Calculated properties

formula; space group; system; theory; remark; result; measured
cubic GaZnY6C2; Fm-3m, #225; -; PET-MAD-S 1.6 (machine-learned potential); -; "longitudinal wave velocity of the polycrystalline aggregate 5.674 km s⁻¹; polycrystalline shear wave velocity 3.376 km s⁻¹; Debye temperature derived from elastic moduli 391.4 K"; -
rhombohedral zinc silicon nitride; R-3m, #166; -; DFT-PBE; -; electron effective mass m* 0.43 m_0; -
monoclinic ordered In0.5Ga1.5O3; Cm, #8; ε_biax = -2.4% in the (100) plane, all other strains zero; CHGNet 0.3.0 (machine-learned potential); -; "strain-induced change in total energy 7.476 meV atom⁻¹; average in-plane stress (tensile positive) -4.011 GPa"; -
hexagonal manganese monosilicide; P6_3/mmc, #194; -; SCAN; doubtful: it includes the strain energy of another functional's geometry; formation enthalpy 0.21 eV/atom; MnSi (P213): formation enthalpy -60.7 kJ/mol (298 K)
Hf2MoRu3Si3; Amm2; -; PET-OMAD-S (machine-learned potential); -; bulk modulus B0 214 GPa; -
AuSn8Sb; C222; at 2 GPa; DFT-r2SCAN; doubtful; N(E) within ~0.2 eV of EF 0.491 states/eV per atom; -
monoclinic Al2GaInP4; Pm, #6; -; PBE+D4; doubtful: the cell isn't fully relaxed; formation enthalpy -0.44 eV/atom; -
rutile tungsten dioxide; -; +2.4% equibiaxial strain in (001); DFT-PBE; -; "strain-induced change in total energy 25.29 meV atom⁻¹; average in-plane stress (tensile positive) 14.80 GPa"; -
orthorhombic ordered SnS0.5Se0.5; Pmn2_1, #31; uniaxial strain ε = +1% along [001]; vdW-DF-C09; -; hole effective mass (harmonic mean over directions) 0.263 m_0; -
tetragonal Al2Ru4NbTi; P4/mmm, #123; -; PET-OMat-S (machine-learned potential); -; bulk modulus B0 213 GPa; -
cubic BiNaCs2F6; Fm-3m, #225; -; optB88-vdW; -; bulk modulus B0 43 GPa; -
hexagonal MoTiS2Te2; P-6m2, #187; -1.5% equibiaxial strain in (0001); PBE+D3(BJ); -; atomic volume 20.3 Å3/atom; -